Simulation summary

HISS run on molecular H₂ interstitial defect in a-Ga₂O₃ (remark: a learned potential made the glass; not checked against measurements) finished: H₂ dissociation barrier standard deviation (lowest single hop to M–H + OH, over sites next to voids, defect charge 0) = 0.36 eV, standard deviation of the lowest single-hop H₂ migration barrier over void-adjacent sites in charge state 0 = 0.21 eV
DD-PBE0 run on low-density amorphous InGaZnO₄ (5.53 g/cm³) containing one interstitial H₂ molecule (remark: a learned potential made the glass; not checked against measurements) finished: standard deviation of the lowest single-hop H₂ migration barrier over void-adjacent sites in charge state 0 = 0.28 eV, H₂ dissociation barrier standard deviation (lowest single hop to M–H + OH, over sites next to voids, defect charge 0) = 0.23 eV
HSE06 (relaxed in HSE06) run on H₂ interstitial in amorphous Ga-Zn oxide with a cation ratio of Ga:Zn = 1:5 (remark: a learned potential made the glass; not checked against measurements) finished: H₂ dissociation barrier standard deviation (lowest single hop to M–H + OH, over sites next to voids, defect charge 0) = 0.22 eV, standard deviation of the lowest single-hop H₂ migration barrier over void-adjacent sites in charge state 0 = 0.28 eV
HSE06 (relaxed in HSE06) run on interstitial H₂ molecule in amorphous In-Ga-Zn oxide (In:Ga:Zn = 10:1:1) (remark: a learned potential made the glass; not checked against measurements) finished: H₂ dissociation barrier standard deviation (lowest single hop to M–H + OH, over sites next to voids, defect charge 0) = 0.17 eV, standard deviation of the lowest single-hop H₂ migration barrier over void-adjacent sites in charge state 0 = 0.23 eV
HSE06 run on interstitial H₂ molecule in amorphous In-Ga-Zn oxide (In:Ga:Zn = 2:1:3) (remark: a learned potential made the glass; not checked against measurements) finished: H₂ dissociation barrier standard deviation (lowest single hop to M–H + OH, over sites next to voids, defect charge 0) = 0.18 eV, standard deviation of the lowest single-hop H₂ migration barrier over void-adjacent sites in charge state 0 = 0.37 eV
r2SCAN run on an interstitial H2 molecule in amorphous In-Ga-Zn oxide (In:Ga:Zn = 3:1:2) (remark: a learned potential made the glass; not checked against measurements) finished: H₂ dissociation barrier standard deviation (lowest single hop to M–H + OH, over sites next to voids, defect charge 0) = 0.25 eV, standard deviation of the lowest single-hop H₂ migration barrier over void-adjacent sites in charge state 0 = 0.45 eV
DD-PBE0 run on H₂ interstitial in amorphous In-Zn oxide with a cation ratio of In:Zn = 1:5 (remark: a learned potential made the glass; not checked against measurements) finished: H₂ dissociation barrier standard deviation (lowest single hop to M–H + OH, over sites next to voids, defect charge 0) = 0.22 eV, standard deviation of the lowest single-hop H₂ migration barrier over void-adjacent sites in charge state 0 = 0.15 eV